DFT results

CoB(110)/MgTe2(110) interface; r²SCAN+rVV10 with HSE06 band edges (remark: this method failed a lab check: a barrier's change between two metals on one substrate); electron barrier height 0.816 eV; hole barrier height 0.927 eV
CaCN2(01-12)/MoSe2(0001); r²SCAN+rVV10; work of separation per unit area 0.332 J/m2; shortest interatomic distance across the interface 3.12 angstrom; interface dipole potential -0.134 eV
Mg2NF(001)/MgGeAs2(001); r²SCAN+rVV10 with HSE06 band edges; ΔEv (Mg2NF relative to MgGeAs2) -2.64 eV; ΔEc (Mg2NF relative to MgGeAs2) -0.477 eV
CdBaAsF in #129; hybrid DFT (HSE06) (remark: or more); maximum effective mass of holes over all directions with the HSE06 hybrid functional 50 m_0
film of Ti on Cd2SeTe(110); r²SCAN with HSE06 band edges (remark: this method failed a lab check: a barrier's change between two contacts on one III–V crystal; this method failed a lab check: a barrier's change between two nitrides or other such compounds on Si or Ge); electron barrier height -0.458 eV; hole barrier height 1.55 eV
Ga2Te5(100)/Si(111); r²SCAN+rVV10 with HSE06 band edges; ΔEv (Ga2Te5 relative to Si) -0.245 eV; ΔEc (Ga2Te5 relative to Si) 0.134 eV
BeTa gate electrode on amorphous Al2O3; r²SCAN with HSE06 band edges (remark: a learned potential made the glass; doubtful); hole barrier height 4.51 eV
hexagonal CdS(10-10)/MgO(100); r²SCAN+rVV10 with HSE06 band edges; ΔEv (CdS relative to MgO) 0.673 eV; ΔEc (CdS relative to MgO) -3.83 eV
SiH on Sb2Te3; r²SCAN+rVV10; binding energy per unit area 8.68 meV Å⁻²; interfacial distance 2.89 angstrom; interface dipole energy -0.0227 eV
Pt(111)–ZrSiO4(100) (zircon structure) interface; r²SCAN+rVV10; film–substrate separation 2.00 angstrom
Cu gate electrode on amorphous HfSiO4; DFT (r2SCAN) (remark: a learned potential made the glass); Φm of the separated electrode 4.28 eV; work of adhesion Wad for rigid separation 0.787 J/m2
Fm-3m Al(110) on Aem2 Bi2TeO5(100), fit 2; r²SCAN+rVV10 (remark: this method failed a lab check: work of separation); work of separation per unit area 1.07 J/m2
Au(100)/Ba3In2O6(001); r²SCAN+rVV10; shortest interatomic distance across the interface 2.47 angstrom; interface dipole potential 2.22 eV
K0.5Ag0.5NbO3/K0.5Ag0.5TaO3 on AgNbO3(001); a dielectric-dependent hybrid + SOC; ΔEv (K0.5Ag0.5NbO3 relative to K0.5Ag0.5TaO3) 0.244 eV; computed band gap Eg of K0.5Ag0.5NbO3 2.68 eV; computed band gap Eg of K0.5Ag0.5TaO3 3.59 eV
hexagonal CdS(0001)A/rhombohedral Ga2O3(0001); r²SCAN+rVV10; work of separation per unit area 1.09 J/m2; shortest interatomic distance across the interface 2.32 angstrom; interface dipole potential -0.202 eV
In(110)/CrSb(10-10); r²SCAN+rVV10; work of separation per unit area 1.43 J/m2; shortest interatomic distance across the interface 2.79 angstrom; contact potential difference Φ(In) − Φ(CrSb) -0.875 eV
CuAl2(110)/rhombohedral Ga2O3(0001); r²SCAN+rVV10 (remark: this method failed a lab check: work of separation); work of separation per unit area 2.23 J/m2
CuBS2(101)/triclinic HfZrO4(001) [baddeleyite (001)]; r²SCAN+rVV10; work of separation per unit area 0.921 J/m2; shortest interatomic distance across the interface 1.87 angstrom; interface dipole potential 0.128 eV
Fm-3m Cu(111) on P-1 Ca2V2O7(001); r²SCAN+rVV10; shortest interatomic distance across the interface 1.99 angstrom; interface dipole potential -0.701 eV
Te(10-10)/OsAs2(101); r²SCAN+rVV10 with HSE06 band edges; ΔEv (Te relative to OsAs2) 0.185 eV; ΔEc (Te relative to OsAs2) -0.657 eV
R-3m Tl2O(0001) on P42/mnm TiO2(100); r²SCAN+rVV10; work of separation per unit area 0.298 J/m2; shortest interatomic distance across the interface 3.17 angstrom; interface dipole potential -0.687 eV
GaV3C2 in #194; DFT (r2SCAN); in-plane strain for the best match to the AlN(0001) substrate without symmetry breaking 6.4 %; minimal coincident interface area (MCIA) with AlN(0001) at 2% tolerance 159 Å²; misfit strain for the best simple symmetry-preserving match to AlN(0001) 6.4 %; in-plane strain for the best simple epitaxial match to (0001)-oriented AlN 6.4 %
I4/mmm Ca4As2O(001) on R-3m Ca2AsI(10-14); r²SCAN+rVV10 with HSE06 band edges; ΔEv (Ca4As2O relative to Ca2AsI) 0.0571 eV; ΔEc (Ca4As2O relative to Ca2AsI) -0.188 eV
Pm-3m Sr3BiN(110) on R-3c Al2O3(01-12); r²SCAN+rVV10; work of separation per unit area 1.50 J/m2; shortest interatomic distance across the interface 1.76 angstrom; interface dipole potential -2.27 eV